Calculated properties

Task: estimate the r2SCAN+rVV10 result for Ti4SnGe6TcF32 (space group Cm).
Answer: calculated lowest direct bandgap 1.81 eV

Task: estimate the r2SCAN+rVV10 result for B2Ca3N4 (space group Pm-3m, cubic).
Answer: shear elastic modulus 46 GPa and elastic modulus 119 GPa

Q: What does DFT-PBEsol give for B3O6Sn (space group Pa-3, cubic)?
A: The magnetization M is 0.0 μB per atom.

Q: What does B3LYP give for C3Ca3Se (space group P-6m2, hexagonal)?
A: The volume is 20 Å3/atom.

Task: estimate the DFT-r2SCAN result for a (113) slab of platinum tin silicide Pt5SnSi (space group P4/mmm, tetragonal).
Answer: surface energy per unit area 1.7 J m-2

Q: What does r2SCAN+rVV10 give for CuIn3P2Te2 (space group P-4m2)?
A: The magnetization M is 0.0 μB per atom.

Task: estimate the GW (G₀W₀@r2SCAN) result for Al2O8PV (space group C2, monoclinic).
Answer: calculated E_gap 7.2 eV

Q: What does DFT-r2SCAN give for the platinum telluride Pt2Te3 (space group R-3c, rhombohedral)?
A: The mass per unit volume is 10.24 g/cm³, the energy relative to competing phases is 115 meV per atom, the cohesion energy is 3.94 eV atom⁻¹ and the DOS at EF is 0.45 per eV per atom.

Q: What does r2SCAN+U give for the barium strontium iron oxide BaSr11Fe8O24 (space group P4mm, tetragonal)?
A: The ΔHf is -2.5 eV atom⁻¹.

Task: estimate the DFT-r2SCAN result for Zn3AlAsS3 (space group Pmn21).
Answer: magnetization M 0.0 μB per atom

Q: What does DFT-r2SCAN give for the nickel indium arsenide Ni3InAs (space group Pbcm, orthorhombic)?
A: The ΔHf is -0.2 eV atom⁻¹.

Q: What does DFT-r2SCAN give for a (310) slab of ruthenium bismuth antimonide Ru3BiSb5 (space group Pmn2_1, orthorhombic) (remark: on (310), with the saddle 0.70 eV below the gas)?
A: The Ea(H2(g) dissociative adsorption, r2SCAN) is 0 eV.